Calculated properties

* HfNbN<sub>2</sub> (hafnium niobium nitride) (#57), neutral v<sub>N</sub> center (next to 4 Hf and 2 Nb), 32 atoms per supercell, pure elements as reference: r2SCAN+SOC (remark: doubtful: it includes the strain energy of another functional's geometry) formation energy 3.35 eV
* TiFe<sub>3</sub>C (titanium iron carbide) (#221), neutral Ti<sub>Fe</sub> center, 35 atoms per supercell, pure elements as reference: MACE-MPA-0 (machine-learned potential) formation energy 0.24 eV
* LaZrTe3 (C2/m), neutral Te vacancy (3-fold site), 30-atom cell, from the pure elements: HSE06 hybrid DFT (remark: doubtful: it includes the strain energy of another functional's geometry) formation energy 3.67 eV
* Ca<sub>2</sub>Pd<sub>6</sub>Ge<sub>3</sub> (calcium palladium germanide) (#157), neutral Ge<sub>Pd</sub> center (10-fold site), 33 atoms per supercell, pure elements as reference: BEEF-vdW (remark: doubtful: it includes the strain energy of another functional's geometry) formation energy 0.41 eV
* Ba<sub>3</sub>YFe<sub>2</sub>O<sub>9</sub> (barium yttrium iron oxide) (#164), neutral Ba<sub>i</sub> center, 30 atoms per supercell, pure elements as reference: HSE06 hybrid DFT (remark: doubtful: it includes the strain energy of another functional's geometry) formation energy 2.51 eV
* Y2Rh3GaGe4 (P-4m2), neutral Ga-on-Rh antisite (5-fold site), 30-atom cell, from the pure elements: GGA-PBEsol formation energy 0.85 eV
* YCuSi (yttrium copper silicide) (#194), neutral v<sub>Cu</sub> center, 24 atoms per supercell, pure elements as reference: PET-OMAD-S (machine-learned potential) formation energy 1.22 eV
* TaAl<sub>7</sub> intermetallic (#225), neutral v<sub>Al</sub> center (next to 12 Al), in the aluminum-rich limit, using a cell of 64 atoms: GGA-PBEsol (remark: doubtful) formation energy -0.03 eV
* Cs<sub>2</sub>BeO<sub>2</sub> (cesium beryllium oxide) (#12), neutral v<sub>Cs</sub> center (5-fold site), 30 atoms per supercell, pure elements as reference: r2SCAN+rVV10 (remark: doubtful: it includes the strain energy of another functional's geometry) formation energy 3.26 eV
* La<sub>3</sub>Bi<sub>2</sub>Te (lanthanum bismuth telluride) (#164), neutral Bi<sub>Te</sub> center, 24 atoms per supercell, pure elements as reference: DFT-LDA (remark: doubtful: it includes the strain energy of another functional's geometry) formation energy 0.96 eV
* AlAsGaSb (#160), neutral Sb<sub>Al</sub> center (next to 3 As and 1 Sb), 32 atoms per supercell, pure elements as reference: r2SCAN+D3(BJ) (remark: doubtful) formation energy 2.27 eV
* BaI<sub>4</sub>O<sub>12</sub>Pd (#1), neutral v<sub>O</sub> center (site 9 of 12), 36 atoms per supercell, pure elements as reference: r2SCAN+D3(BJ) formation energy 1.71 eV